{"compound": "hafnium molybdenum oxide (HfMoO5)", "space_group": "Amm2, No. 38", "system": "at p = 2 GPa", "method": "PBEsol", "atomic volume [Å³/atom]": 13.8}
{"compound": "C10H10F6BrN2P", "space_group": "C2/m, No. 12", "method": "LDA", "direction-averaged hole mass m_h (harmonic mean) [m_e]": 2.525}
{"compound": "scandium rhodium gold boride (Sc2Rh4Au2B)", "space_group": "I4/mmm, No. 139", "method": "PBEsol", "bulk modulus B [GPa]": 198}
{"compound": "K2TeBrCl5", "space_group": "I4mm", "method": "GW (G0W0 from r2SCAN)", "calculated band gap [eV]": 3.98}
{"compound": "Mg4CdZnS6", "space_group": "P2/m", "system": "at 8 GPa", "method": "PBEsol", "m_e* [m_e]": 0.31}
{"compound": "K4Pt2Te3Se", "space_group": "Cm, No. 8", "system": "biaxial ε_∥ = +0.8%, (100) plane", "method": "r²SCAN", "largest Pt–ligand distance in the first coordination shell [angstrom]": 2.663, "lattice strain Δd/d_0 of the (100) planes [%]": -0.608}
{"compound": "Sc3InB2N6", "space_group": "Amm2", "method": "PET-MAD-S 1.6 (machine-learned potential)", "atomic volume [Å³/atom]": 10.9}
{"compound": "Lu2Ni3MnGe4", "space_group": "P-4m2", "method": "MS-PBEl", "remark": "doubtful: it includes the strain energy of another functional's geometry", "formation enthalpy [eV/atom]": -0.63}
{"compound": "Mg2GaBiO6", "space_group": "R3", "method": "r²SCAN", "formation enthalpy [eV/atom]": -2.07}
{"compound": "Hf3NbN4", "space_group": "Fmmm", "method": "PBEsol", "density of electronic states g(E) within roughly 0.4 eV on either side of the Fermi level [states/eV per atom]": 0.312, "energy difference ΔE with respect to the Pmmm ordered configuration [meV atom⁻¹]": -5.486}
{"compound": "In2Ga2ZnCuO8", "space_group": "Pm", "system": "-2% uniaxial strain along [010]", "method": "PBEsol+DMFT", "largest paramagnetic-state d-shell local moment at long times [μ_B]": 0.927, "largest equal-time local magnetic moment of any d shell [μ_B]": 0.967}
{"compound": "lithium lanthanum iron oxide (LiLa2FeO6)", "space_group": "R-3, No. 148", "method": "HSE06", "remark": "not the ground state", "calculated band gap [eV]": 2.66}
{"compound": "intermetallic CaYPt2Ga", "space_group": "Imm2, No. 44", "method": "LDA", "density of electronic states g(E) within roughly 0.2 eV on either side of the Fermi level [states/eV per atom]": 0.657}
{"compound": "CP2OSe2", "space_group": "P212121, No. 19", "method": "rev-vdW-DF2", "remark": "without LO-TO splitting", "highest Γ-point phonon frequency [cm-1]": 1357}
{"compound": "Cu2ZnCdGa2S6", "space_group": "P1, No. 1", "method": "PBEsol", "m_e* [m_e]": 0.11}
{"compound": "intermetallic Pt3Cu2", "space_group": "R-3m, No. 166", "method": "r²SCAN", "ρ_calc [g/cm3]": 16.92, "⟨d_NN⟩ [angstrom]": 2.592, "lattice parameter a [angstrom]": 2.715, "lattice parameter c [angstrom]": 32.85, "⟨d_NN⟩ (Pt site, 12-fold coordination) [angstrom]": 2.750}